The (0001) surface plane of rhombohedral Ag₆Al [R3̄] (film thickness 11.6 Å) was studied in r2SCAN+SOC, where its calculated band gap equals 0.00 eV. The (112̄0) surface plane of rhombohedral AsCTi₂ [R3̄m] (film thickness 9.5 Å) was studied in BEEF-vdW, where its calculated band gap equals 0.00 eV.